Q: What does r²SCAN on r²SCAN+rVV10 geometries give for a freestanding (100)-oriented nonpolar Pbcn Hf₀.₅Zr₀.₅O₂ thin film with a thickness of 6 cation layers (indexed on a 4.9 × 5.7 × 5.2 Å cell, Hf and Zr in alternate planes, bare) (remark: not checked against measurements)?
A: The surface energy (mean of both faces) is 2.04 J/m2, the energy relative to the bulk monoclinic (P21/c) phase is 735.3 meV per cation, the energy of the crystal that it was cut from relative to the bulk monoclinic (P21/c) phase is 107.4 meV per cation and the magnitude of the difference between its faces' vacuum levels is 0.00 eV.